Calculated properties

Task: estimate the r2SCAN+rVV10 result for NH3 adsorbed on bare tetragonal SrTiO3(001), SrO-ended (coverage 0.83 per nm², intact) (remark: the real surface's reconstruction is left out).
Answer: minimum N-Sr distance between adsorbate N and surface Sr 2.71 Å, shortest H···O hydrogen-bond distance (adsorbate N-H donor) 1.95 Å and largest change in N-H bond length on adsorption 0.018 Å